[r²SCAN+rVV10] Mg3AsP [P3m1]: modulus of elasticity in shear = 28 GPa, elastic modulus (E) = 74 GPa
[r2SCAN] Li10Be3O8 [P2/c]: modulus of elasticity in shear = 61 GPa, elastic modulus (E) = 149 GPa
[r2SCAN] CaMnB2O6 [C2/c]: modulus of elasticity in shear = 139 GPa, elastic modulus (E) = 341 GPa
[r2SCAN] SrCaCu4 [Imm2]: modulus of elasticity in shear = 26 GPa, elastic modulus (E) = 67 GPa
[r2SCAN] Ir3Be2Al [P-3m1]: modulus of elasticity in shear = 136 GPa, elastic modulus (E) = 347 GPa
[r2SCAN] antiperovskite Sc3InN: modulus of elasticity in shear = 89.2 GPa, elastic modulus (E) = 212 GPa
[r2SCAN] SrZrVGeO [P4/nmm]: modulus of elasticity in shear = 58 GPa, elastic modulus (E) = 149 GPa
[r²SCAN+rVV10] elpasolite Cs2NaLuCl6 [Fm-3m]: modulus of elasticity in shear = 15 GPa, elastic modulus (E) = 38 GPa
[r2SCAN] SrY3Si4 [Pmmn]: modulus of elasticity in shear = 55 GPa, elastic modulus (E) = 130 GPa
[r2SCAN] RhPt6Ge [Cmcm]: modulus of elasticity in shear = 57 GPa, elastic modulus (E) = 159 GPa
[r2SCAN] UHf3C4 [Pmmm]: modulus of elasticity in shear = 154 GPa, elastic modulus (E) = 374 GPa
[r2SCAN] LiScCo2Sn2 [P-3m1]: modulus of elasticity in shear = 42 GPa, elastic modulus (E) = 99 GPa
[r2SCAN] TaWC [P4/nmm]: modulus of elasticity in shear = 168 GPa, elastic modulus (E) = 427 GPa
[r2SCAN] LaFe2P2 [I4/mmm]: modulus of elasticity in shear = 56 GPa, elastic modulus (E) = 140 GPa
[r2SCAN] Ti7O13 [C2/m]: modulus of elasticity in shear = 76 GPa, elastic modulus (E) = 198 GPa
[r2SCAN] BaCuScSe3 [Cmcm]: modulus of elasticity in shear = 32 GPa, elastic modulus (E) = 80 GPa
[r²SCAN+U+rVV10] Mn(OH)F [P-3m1]: modulus of elasticity in shear = 25 GPa, elastic modulus (E) = 64 GPa
[r2SCAN] Aurivillius-phase calcium bismuth tantalate [Cmc21]: modulus of elasticity in shear = 67 GPa, elastic modulus (E) = 159 GPa
[r2SCAN] CaGd3Tb4N8 [Cmmm]: modulus of elasticity in shear = 104 GPa, elastic modulus (E) = 254 GPa
[r2SCAN] Na2NdPd2 [P4/mbm]: modulus of elasticity in shear = 10 GPa, elastic modulus (E) = 27 GPa
[r2SCAN] Ca4Al2Sb2Se3 [P63/mmc]: modulus of elasticity in shear = 34 GPa, elastic modulus (E) = 83 GPa
[r2SCAN] Sc3MgB4F [P3m1]: modulus of elasticity in shear = 81 GPa, elastic modulus (E) = 197 GPa
[r2SCAN] Bi3SeBr7 [P3m1]: modulus of elasticity in shear = 6 GPa, elastic modulus (E) = 14 GPa
[r²SCAN+rVV10] Al13AsP10Se3 [P3]: modulus of elasticity in shear = 43 GPa, elastic modulus (E) = 108 GPa